## amorphous HfO₂ film surface with an areal OH density of 6.7/nm², reaction [C4H10O3Si]H* + Hf(NMe2)4 → [C4H10O3Si]Hf(NMe2)3* + HNMe2 (Hf(NMe2)4 = tetrakis(dimethylamido)hafnium) at a full inhibitor layer of butyltrihydroxysilane (bound by Si(nBu)(OH)3 + OH* → SiC4H11O3* + H2O; 4.2 per nm²), less one molecule per cell,, cell footprint 1.19 nm²
ωB97M-V//r2SCAN+rVV10 results
remark: not checked against measurements; one patch of a glass that a learned potential made; the reference layer relaxed to a lower form
transition-state energy relative to the separated reactants: -0.94 eV
activation barrier from the adsorbed state: 0.11 eV
ΔE_r for forming the adsorbed products from the non-interacting reactants: -2.15 eV
ΔE_rxn (separated reactants → separated products): -1.37 eV